Formula  Case  Functional  Remark  log10 of the ratio of the uptake rate on Ru(0001) to that on SiO$_2$ at 150 °C
bare Ru(0001) surface relative to amorphous SiO$_2$ with 4.1 OH nm⁻²  initial uptake of tricarbonyl(trimethylenemethane)ruthenium after the inhibitor 1-hexyne (100 Pa; a full layer wherever it stays), p$_{precursor}$ = 10 Pa  transition-state theory on r2SCAN+rVV10 (no better than guessing on published processes)  this method missed its lab check on sticking probabilities; first steps on ideal surfaces, not a film's selectivity; one patch of a glass that a learned potential made; the reference surface relaxed to a lower form; the slab has a lower form; this approach missed its lab check on selectivity; uptake on Ru(0001) may be too low  -88.6